Simulation summary

| Compound | Symmetry | Theory | Result |
|---|---|---|---|
| ordered Sr0.5Ca0.5O | I41/amd, #141 | r2SCAN | O 2p orbital occupancy per atom 5.4; occupied O 2p band center relative to the valence band maximum -0.91 eV |
| Nb2Au2Al | Cmmm, #65 | r2SCAN | R(450 nm) 51 %; R(550 nm) 56 %; R(633 nm) 52 %; R(650 nm) 53 % |
| TeSeO | P21/m, #11 | r²SCAN+rVV10 | magnitude of CQ(O) 6.87 MHz; highest nuclear quadrupole resonance frequency of oxygen 1.99 MHz |
| Al2TeO6 | P321 | r2SCAN | ⟨V_Bader⟩(Al) 3.3 Å^3; ⟨V_Bader⟩(Te) 8.1 Å^3; ⟨V_Bader⟩(O) 12.0 Å^3 |